Computed values

Calculations on Hf5CuZn4(101) surface [No. 123] (9.5 Å film) with r2SCAN yield a mean NN distance of 2.768 Å, a film thickness t from the outermost nuclear positions of 9.292 Å and a minimum nearest-neighbour distance of 2.697 Å. With r2SCAN, we obtain for the (001) surface of VCuAl [P4/nmm] (8.4 Å film) a mean NN distance of 2.469 Å, a film thickness t from the outermost nuclear positions of 6.809 Å and a minimum nearest-neighbour distance of 2.442 Å. With PBEsol, we obtain for EuSnF7(100) surface [No. 4] (11.8 Å film) a mean NN distance of 2.006 Å, a film thickness t from the outermost nuclear positions of 11.98 Å and a minimum nearest-neighbour distance of 1.908 Å. Calculations on Y3Co(001) surface [No. 62] (6.2 Å film) with r2SCAN yield a mean NN distance of 2.540 Å, a film thickness t from the outermost nuclear positions of 4.348 Å and a minimum nearest-neighbour distance of 2.472 Å.